Calculated properties

Cu₂Mn₃O₈ (C2/m)
functional: r2SCAN+U
shear elastic modulus: 75 GPa
E-modulus: 194 GPa

Cu₂HgO₄ (P1̄)
functional: r2SCAN
shear elastic modulus: 21 GPa
E-modulus: 55 GPa

YSi2 (I4/mmm)
functional: r2SCAN
shear elastic modulus: 36 GPa
E-modulus: 94 GPa

Zr₂Zn₃Al (R3̄m)
functional: PBEsol
shear elastic modulus: 72 GPa
E-modulus: 180 GPa

LaCuAl₃ (I4mm)
functional: r2SCAN
shear elastic modulus: 58 GPa
E-modulus: 142 GPa

SmFe₄Co (P6̄m2)
functional: r2SCAN
shear elastic modulus: 65 GPa
E-modulus: 167 GPa

TaGe (P2₁3)
functional: r2SCAN
shear elastic modulus: 99 GPa
E-modulus: 252 GPa

Mg₄Pd₅Sb₄ (R3m)
functional: r2SCAN+rVV10
shear elastic modulus: 35 GPa
E-modulus: 94 GPa